Formula & System & Theory & Remark & Result \\
\hline
the aqueous cleavage of the Si-H bond of Si(SiH3)3-H (a cluster model of silicon) by HF & 6 further explicit waters, etchant at 1 mol/L, associative path & LC-ωPBE-D3(BJ)/SMD//B3LYP-D4 & this method missed its lab check; in ωB97M-V/SMD it lies below a neighboring minimum, so is no barrier from that side & Gibbs free energy of the first transition state (Si-F bond formation and 2 H transfers) relative to the separated reactants at 25 °C 78.0 kJ/mol \\
Si–N bond cleavage in SiF$_3$-NHSi(CH$_3$)$_3$ (a cluster model of SiCN) by HF$_2$⁻ in aqueous solution & associative pathway, 3 additional explicit waters, etchant concentration 1 mol/L & ωB97M-V/C-PCM//B3LYP-D4 & this method missed its lab check; in ωB97M-V/SMD it lies below a neighboring minimum, so is no barrier from that side & ΔG at 25 °C from the separated reactants to the first transition state (Si–F bond formation with hydrogen transfer) 35.4 kJ/mol \\